With r²SCAN+rVV10//rev-vdW-DF2, we obtain for NH_ads + O_ads -> OH_ads + N_ads on RhAl(110) (mixed Al/Rh-terminated) (remark: the same calculation in rev-vdW-DF2 missed its lab check) an activation energy relative to the separately adsorbed reactants of 2.30 eV.

With r²SCAN+rVV10//rev-vdW-DF2, we obtain for the reaction MoO2(acac)2* + O* → MoO2(acac)* + CH3C(O)2CHC(CH3)O* on Mo(111) (acac: acetylacetonate) (remark: the same calculation in rev-vdW-DF2 missed its lab check; the saddle is only one stage's, and another may be higher; the barrier may be too low, as DFT didn't follow the whole path; DFT didn't follow the whole path) an activation energy relative to the separately adsorbed reactants of 1.27 eV.

Calculations on the reaction Ru(CH2CHCH2)2(cod)* + H* → Ru(CH2CHCH2)(cod)* + CH3CHCH2* on Ru(0001) (cod: 1,5-cyclooctadiene) with rev-vdW-DF2 (remark: this method missed its lab check) yield an activation energy relative to the separately adsorbed reactants of 1.24 eV.

With r²SCAN+rVV10//rev-vdW-DF2, we obtain for the reaction TiBr4* + Si* → TiBr3* + SiBr* on Si-terminated TiSi(210) (axes b < c < a) (remark: the same calculation in rev-vdW-DF2 missed its lab check) an activation energy relative to the separately adsorbed reactants of 0.52 eV.

Calculations on the elementary step Nb(CH3)2(ads) + H(ads) → Nb(CH3)(ads) + CH4(ads) on the Si-terminated (10-12) surface of NbSi2 with r²SCAN+rVV10//rev-vdW-DF2 (remark: the same calculation in rev-vdW-DF2 missed its lab check; a bond is so stretched that an adsorbate may be little more than its pieces; the surface itself rearranges; the saddle is only one stage's, and another may be higher; the path may not begin at the reactant's pose; DFT didn't follow the whole path) yield an activation energy relative to the separately adsorbed reactants of 1.03 eV.

With rev-vdW-DF2, we obtain for the reaction between adsorbed Si2H6 and adsorbed Br giving adsorbed SiH3SiH2 and adsorbed HBr on Si-terminated C49-TiSi2(021) (indexed with a < c < b) (remark: this method missed its lab check; probably too high; only an estimate, as no saddle converged) an activation energy relative to the separately adsorbed reactants of 0.59 eV.

With rev-vdW-DF2, we obtain for the reaction of adsorbed cyclo[C(CHCH2)CHCHCHCH] with adsorbed O to adsorbed cyclo[C(CHCH)CHCHCHCH] and OH on Rh(211) (remark: this method missed its lab check) an activation energy relative to the separately adsorbed reactants of 1.13 eV.

With optB88-vdW//rev-vdW-DF2, we obtain for the bimolecular step Ti(N(CH3)2)2Cl2(ad) + AlH(CH3)2(ad) → Ti(N(CH3)2)2Cl(ad) + AlH(CH3)2Cl(ad) on the Al-terminated Al3Ti(110) slab (remark: the same calculation in rev-vdW-DF2 missed its lab check; the program warned about an electronic state) an activation energy relative to the separately adsorbed reactants of 0.56 eV.